First-principles data

| Crystal | Symmetry | System | Functional | WF [eV] |
|---|---|---|---|---|
| NbRhGe (210) surface | Pnma | Ge-terminated, with Nb beneath | r2SCAN | 4.59 |
| PtGe2 | Pnnm | (110) surface, ending in Ge over Ge and 2 Pt | r2SCAN | 4.44 |
| Sr$_{3}$Al$_{2}$Ge$_{2}$ (013) surface | Immm | Sr-terminated, with Al beneath | r2SCAN | 2.24 |
| Ta$_{6}$CN$_{2}$ (10$\bar{1}$0) surface | P$\bar{3}$1m | Ta$_{2}$N-terminated, with Ta$_{2}$C beneath | r2SCAN | 3.91 |
| Ti$_{6}$Si$_{2}$B (11$\bar{2}$0) surface | P$\bar{6}$2m | terminated by 2 Ti, with Si$_{2}$B beneath | r2SCAN | 3.72 |
| YCuSi | P63/mmc | (10-10) surface, ending in half a plane of Y over CuSi | r2SCAN | 2.29 |
| TaNbGaC | P63mc | (10-11) surface, ending in C over Ga and Ta | r2SCAN | 4.51 |
| Co$_{2}$AlSi$_{2}$ (0001) surface | P$\bar{3}$m1 | Si-terminated, with Co beneath | r2SCAN | 5.07 |
| Ir$_{2}$Si (101) surface | Pnma | Si-terminated, with Ir beneath | r2SCAN | 5.14 |
| Sc3PdPt2In3 | P-62m | (11-21) surface, ending in 2 Pt over 2 Sc | r2SCAN | 3.97 |
| skutterudite CeRu4P12(110) slab | - | top layer half a layer of P, then P | r2SCAN | 5.05 |
| Zr5Ge3N | P63/mcm | (0001) surface, ending in N (out of Zr2N) over Zr3Ge3 | r2SCAN | 4.30 |
| Ba$_{3}$Al$_{2}$Si$_{2}$ (001) surface | Immm | Ba-terminated, with Si beneath | r2SCAN | 1.65 |
| Gd$_{2}$Au$_{2}$Sn (100) surface | P4/mbm | Au-terminated, with Gd beneath | r2SCAN | 3.80 |
| gadolinium dodecaboride (GdB$_{12}$) | Fm$\bar{3}$m | (100) face, GdB$_{4}$-terminated, with 4 B beneath | r2SCAN | 3.64 |
| Co$_{5}$Ga$_{3}$ (110) surface | Cmmm | terminated by half a plane of CoGa, with CoGa and 2 Co beneath | r2SCAN | 4.59 |
| CaScMg$_{6}$ (0001) surface | P$\bar{6}$m2 | ScMg$_{3}$-terminated, with CaMg$_{3}$ beneath | r2SCAN | 3.76 |
| CuSi2P3 | Cc | (110) surface, ending in P over Si and P | r2SCAN | 5.47 |
| Hf$_{3}$Nb$_{2}$Ga$_{3}$ (10$\bar{1}$1) surface | P6$_{3}$/mcm | Ga-terminated, with Nb beneath | r2SCAN | 3.88 |
| NdCr$_{4}$Al$_{8}$ (101) surface | I4/mmm | terminated by half a plane of Al, with NdCr$_{2}$Al$_{2}$ beneath | r2SCAN | 3.87 |
| Zr6CuTe2 | P-62m | (10-10) surface, ending in Zr over Te | r2SCAN | 3.60 |
| YIr$_{3}$Ga$_{2}$ (11$\bar{2}$1) surface | P6/mmm | terminated by half a plane of Ir, with YIr$_{2}$Ga$_{2}$ beneath | r2SCAN | 4.63 |
| δ-FeAl$_{3}$Si$_{2}$ (001) surface | Pbcn | terminated by half a plane of Al, with Al and Si beneath | r2SCAN | 4.23 |
| WMo$_{2}$Al (011) surface | Ama2 | Mo$_{2}$Al-terminated, with W beneath | r2SCAN | 4.65 |
| Ho$_{2}$Au$_{2}$Sn (100) surface | P4$_{2}$/mnm | terminated by 2 Sn, with 2 Au beneath | r2SCAN | 4.49 |
| CaIr$_{2}$O$_{6}$ (100) surface | Pnma | terminated by 2 O, with O beneath | r2SCAN | 6.76 |
| PrRu$_{4}$Sb$_{12}$ (211) surface | Im$\bar{3}$ | Sb-terminated, with PrRu (out of PrRu$_{2}$) and Sb beneath | r2SCAN | 4.30 |
| Sr$_{7}$Nb$_{6}$O$_{21}$ (0001) surface | R$\bar{3}$ | Sr-terminated, with 3 O beneath | r2SCAN | 2.32 |
| C15 ScIr$_{2}$ (111) surface | - | terminated by 3 Ir, with Sc beneath | r2SCAN | 5.46 |
| C14 SrMg2 | P63/mmc | (10-11) surface, ending in Sr over Sr and Mg | r2SCAN | 2.67 |
| Ca$_{2}$Ni$_{3}$ (001) surface | Cmce | Ni-terminated, with Ca beneath | r2SCAN | 3.12 |
| CrCoSi (101) surface | Pnma | CrSi-terminated, with Cr beneath | r2SCAN | 4.26 |